First-principles data

Within ωB97M-V//ωB97X-D3(BJ), gaseous Si(NCO)⁻ (triplet, anion of: (isocyanato)silicon) (remark: the singlet is spin-contaminated, so the true gap is probably about twice this) is found to have an electronic energy of the singlet relative to the triplet of 0.26 eV.
Within ωB97M-V//ωB97X-D3(BJ), gaseous ZrF(OH) (name: fluoro(hydroxo)zirconium) (remark: the singlet is spin-contaminated, so the true gap may differ much; a ground state's spin is unsure) is found to have an electronic energy of the singlet relative to the triplet of 0.02 eV.
gaseous NiBr(NH2) (name: amidobromonickel) was studied in PBE0-D3(BJ)//ωB97X-D3(BJ) (remark: the singlet is spin-contaminated, so the true gap is probably about twice this), where its electronic energy of the singlet relative to the triplet equals 0.49 eV.
Within ωB97M-V//ωB97X-D3(BJ), gaseous CMe⁻ (triplet, anion of: methylcarbon) (remark: the singlet is spin-contaminated, so the true gap is probably about twice this) is found to have an electronic energy of the singlet relative to the triplet of 0.47 eV.
gaseous Mo(OAc)3⁺ (triplet, cation of: tris(acetato)molybdenum) was studied in PBE0-D3(BJ)//ωB97X-D3(BJ) (remark: the singlet is spin-contaminated, so the true gap is probably about twice this), where its electronic energy of the singlet relative to the triplet equals 0.39 eV.
Within r2SCAN-D4//ωB97X-D3(BJ), gaseous Mo(NtBu)Me⁻ (triplet, anion of: (tert-butylimido)(methyl)molybdenum) (remark: the singlet is spin-contaminated, so the true gap is probably about twice this) is found to have an electronic energy of the singlet relative to the triplet of 0.11 eV.
gaseous MoOCl2 (name: dichlorooxomolybdenum) was studied in B2GP-PLYP-D3(BJ)//ωB97X-D3(BJ) (remark: the singlet is spin-contaminated, so the true gap is probably about twice this), where its electronic energy of the singlet relative to the triplet equals 0.26 eV.
gaseous MoH(CO)2⁺ (triplet, cation of: dicarbonylhydridomolybdenum) was studied in PBE0-D3(BJ)//ωB97X-D3(BJ) (remark: the singlet is spin-contaminated, so the true gap is probably about twice this; a ground state's spin is unsure), where its electronic energy of the singlet relative to the triplet equals 0.33 eV.
Within ωB97M-V//ωB97X-D3(BJ), gaseous Rh(NH2)2⁻ (triplet, anion of: diamidorhodium) (remark: the singlet is spin-contaminated, so the true gap may differ much; a ground state's spin is unsure) is found to have an electronic energy of the singlet relative to the triplet of 0.05 eV.
gaseous Zn(NEtMe)⁺ (triplet, cation of: (ethylmethylamido)zinc) was studied in r2SCAN-D4//ωB97X-D3(BJ) (remark: the singlet is spin-contaminated, so the true gap is probably about twice this; the ion is at best metastable), where its electronic energy of the singlet relative to the triplet equals 0.11 eV.
Within B2GP-PLYP-D3(BJ)//ωB97X-D3(BJ), gaseous VO(OiPr) (name: isopropoxooxovanadium) (remark: the singlet is spin-contaminated, so the true gap is probably about twice this) is found to have an electronic energy of the singlet relative to the triplet of 0.34 eV.
gaseous Ru(OMe)3⁺ (triplet, cation of: trimethoxoruthenium) was studied in ωB97M-V//ωB97X-D3(BJ) (remark: the singlet is spin-contaminated, so the true gap may differ much), where its electronic energy of the singlet relative to the triplet equals 0.23 eV.
Within ωB97M-V//ωB97X-D3(BJ), gaseous TiMe3⁻ (triplet, anion of: trimethyltitanium) (remark: the singlet is spin-contaminated, so the true gap may differ much; a ground state's spin is unsure) is found to have an electronic energy of the singlet relative to the triplet of 0.14 eV.
Within r2SCAN-D4//ωB97X-D3(BJ), gaseous WH2F2 (name: difluorodihydridotungsten) (remark: the singlet is spin-contaminated, so the true gap may differ much; a ground state's spin is unsure) is found to have an electronic energy of the singlet relative to the triplet of 0.08 eV.
Within r2SCAN-D4//ωB97X-D3(BJ), gaseous V(O)Me (name: methyloxovanadium) (remark: the singlet is spin-contaminated, so the true gap is probably about twice this) is found to have an electronic energy of the singlet relative to the triplet of 0.29 eV.
Within B2GP-PLYP-D3(BJ)//ωB97X-D3(BJ), gaseous WCpH2⁺ (triplet, cation of: (cyclopentadienyl)dihydridotungsten) (remark: the singlet is spin-contaminated, so the true gap is probably about twice this) is found to have an electronic energy of the singlet relative to the triplet of 0.28 eV.